bixbyite indium(III) oxide (space group Ia-3), vacancy–tin complex (V_In–Sn_In), charge -1, spin 1/2, on the In site with 6 O at a mean 2.18 Å and the In site with 6 O at a mean 2.19 Å, about C1 symmetry, nucleus: In with 6 O at 2.12 to 2.23 Å, 4.7 Å from the atom with the most spin
functional: HSE06
remark: this charge is never the stable one; the isotropic part lacks core polarization
isotropic part of the ¹¹⁵In hyperfine interaction: -19.1 MHz
¹¹⁵In anisotropic HF coupling A_aniso (A∥ = A_iso + 2A_aniso): 0.97 MHz

InGaZnO4 (space group P2/m), Ga on Zn's site next to a vacancy of Zn, Ga and Zn ordered in rows, charge 0, spin 1/2, about Cs symmetry, nucleus: In with 6 O at 2.14 to 2.22 Å, 3.98 Å from the atom with the most spin
functional: HSE06
remark: this charge is never the stable one; the isotropic part lacks core polarization
isotropic part of the ¹¹⁵In hyperfine interaction: -13.6 MHz
¹¹⁵In anisotropic HF coupling A_aniso (A∥ = A_iso + 2A_aniso): -0.24 MHz